Crystal & Symmetry & System & Functional & Remark & Result \\
\hline
3C-silicon carbide & - & Ti_C, defect charge +2, off-center Ti resembling an interstitial next to a vacancy, scattering by free carriers excluded, 1e20 defects per cm³ & HSE06 (partly with r²SCAN force constants) + T-matrix and Boltzmann transport & the same calculation in r2SCAN missed its lab check on dopants that give free carriers; the defect's scattering is probably a little low; from a small supercell, whose images affect the defect strongly & avg. phonon-defect scattering rate (ΔIFC only, f = 2 THz) 0.40 ns⁻¹; avg. phonon-defect scattering rate (ΔIFC only, f = 3 THz) 2.5 ns⁻¹; avg. phonon-defect scattering rate (ΔIFC only, f = 4 THz) 11 ns⁻¹; avg. phonon-defect scattering rate (ΔIFC only, f = 6 THz) 180 ns⁻¹; avg. phonon-defect scattering rate (ΔIFC only, f = 8 THz) 230 ns⁻¹; avg. phonon-defect scattering rate (ΔIFC only, f = 12 THz) 210 ns⁻¹ \\
silicon & - & Zn_Si, neutral defect with 2 unpaired electrons, concentration 1 × 10²⁰ cm⁻³ & r²SCAN + T-matrix and Boltzmann transport & this method missed its lab check; leaves out scattering by the defect's spin or reorientation; rough, as its electronic state depends on the k-points; sensitive to a small gap between the defect's levels & avg. phonon-defect scattering rate (ΔIFC only, f = 1 THz) 0.29 ns⁻¹; avg. phonon-defect scattering rate (ΔIFC only, f = 1.5 THz) 1.6 ns⁻¹; avg. phonon-defect scattering rate (ΔIFC only, f = 2 THz) 6.3 ns⁻¹; avg. phonon-defect scattering rate (ΔIFC only, f = 3 THz) 78 ns⁻¹; avg. phonon-defect scattering rate (ΔIFC only, f = 4 THz) 140 ns⁻¹; avg. phonon-defect scattering rate (ΔIFC only, f = 6 THz) 98 ns⁻¹ \\
alpha-Ga2O3 & R-3c & Mo on Ga's site, charge +3, no free-carrier scattering, 1e20 defects/cm³ & r²SCAN + T-matrix and Boltzmann transport & this method missed its lab check on dopants that give free carriers; the defect's scattering is probably a little low; the change in the bonds probably reaches beyond the atoms calculated & avg. phonon-defect scattering rate (ΔIFC only, f = 1.5 THz) 4.0 ns⁻¹; avg. phonon-defect scattering rate (ΔIFC only, f = 2 THz) 17 ns⁻¹; avg. phonon-defect scattering rate (ΔIFC only, f = 3 THz) 140 ns⁻¹; avg. phonon-defect scattering rate (ΔIFC only, f = 4 THz) 120 ns⁻¹; avg. phonon-defect scattering rate (ΔIFC only, f = 6 THz) 130 ns⁻¹; avg. phonon-defect scattering rate (ΔIFC only, f = 8 THz) 140 ns⁻¹ \\
ZnInGaO4 & R3m & La on In's site, ordered model, neutral, 1e20 defects/cm³ & HSE06 (partly with r²SCAN force constants) + T-matrix and Boltzmann transport & the same calculation in r2SCAN missed its lab check; the real, disordered material conducts heat much less well & avg. phonon-defect scattering rate (ΔIFC only, f = 0.5 THz) 0.0056 ns⁻¹; avg. phonon-defect scattering rate (ΔIFC only, f = 1 THz) 0.092 ns⁻¹; avg. phonon-defect scattering rate (ΔIFC only, f = 1.5 THz) 0.73 ns⁻¹; avg. phonon-defect scattering rate (ΔIFC only, f = 2 THz) 48 ns⁻¹; avg. phonon-defect scattering rate (ΔIFC only, f = 3 THz) 22 ns⁻¹; avg. phonon-defect scattering rate (ΔIFC only, f = 4 THz) 36 ns⁻¹ \\
c-boron nitride & - & As_B, 1×10²⁰ cm⁻³ of defects in the +2 charge state, neglecting phonon-carrier scattering & HSE06 (partly with r²SCAN force constants) + T-matrix and Boltzmann transport & the same calculation in r2SCAN missed its lab check on dopants that give free carriers; the defect's scattering is probably a little low; from a small supercell, whose images affect the defect strongly & avg. phonon-defect scattering rate (ΔIFC only, f = 3 THz) 0.028 ns⁻¹; avg. phonon-defect scattering rate (ΔIFC only, f = 4 THz) 0.095 ns⁻¹; avg. phonon-defect scattering rate (ΔIFC only, f = 6 THz) 0.56 ns⁻¹; avg. phonon-defect scattering rate (ΔIFC only, f = 8 THz) 2.0 ns⁻¹; avg. phonon-defect scattering rate (ΔIFC only, f = 12 THz) 14 ns⁻¹; avg. phonon-defect scattering rate (ΔIFC only, f = 16 THz) 59 ns⁻¹ \\
C & Fd-3m & interstitial Fe, charge -1, 1 unpaired electron, no free-carrier scattering, 1e20 defects/cm³ & HSE06 (partly with r²SCAN force constants) + T-matrix and Boltzmann transport & the same calculation in r2SCAN missed its lab check on dopants that give free carriers; leaves out scattering by the defect's spin or reorientation; rough, as its spin state depends on the k-points & avg. phonon-defect scattering rate (ΔIFC only, f = 4 THz) 18 ns⁻¹; avg. phonon-defect scattering rate (ΔIFC only, f = 6 THz) 560 ns⁻¹; avg. phonon-defect scattering rate (ΔIFC only, f = 8 THz) 140 ns⁻¹; avg. phonon-defect scattering rate (ΔIFC only, f = 12 THz) 140 ns⁻¹; avg. phonon-defect scattering rate (ΔIFC only, f = 16 THz) 240 ns⁻¹; avg. phonon-defect scattering rate (ΔIFC only, f = 24 THz) 200 ns⁻¹ \\
aluminum nitride & - & H_N, defect charge -1, 1 unpaired spin, H shifted off its lattice site, akin to an interstitial-vacancy complex, no phonon scattering by electrons or holes, 1E20 defects/cc & r²SCAN + T-matrix and Boltzmann transport & this method missed its lab check on dopants that give free carriers; the defect's scattering is probably a little low; leaves out scattering by the defect's spin or reorientation; the change in the bonds probably reaches beyond the atoms calculated & avg. phonon-defect scattering rate (ΔIFC only, f = 2 THz) 11 ns⁻¹; avg. phonon-defect scattering rate (ΔIFC only, f = 3 THz) 300 ns⁻¹; avg. phonon-defect scattering rate (ΔIFC only, f = 4 THz) 200 ns⁻¹; avg. phonon-defect scattering rate (ΔIFC only, f = 6 THz) 160 ns⁻¹; avg. phonon-defect scattering rate (ΔIFC only, f = 8 THz) 110 ns⁻¹; avg. phonon-defect scattering rate (ΔIFC only, f = 12 THz) 150 ns⁻¹ \\
zinc oxide & - & N_O, 1×10²⁰ cm⁻³ of defects in the -1 charge state, neglecting phonon-carrier scattering & PBEsol (partly with r²SCAN force constants) + T-matrix and Boltzmann transport & the same calculation in r2SCAN missed its lab check on dopants that give free carriers; the defect's scattering is probably a little low & avg. phonon-defect scattering rate (ΔIFC only, f = 1.5 THz) 0.27 ns⁻¹; avg. phonon-defect scattering rate (ΔIFC only, f = 2 THz) 0.76 ns⁻¹; avg. phonon-defect scattering rate (ΔIFC only, f = 3 THz) 9.6 ns⁻¹; avg. phonon-defect scattering rate (ΔIFC only, f = 4 THz) 6.9 ns⁻¹ \\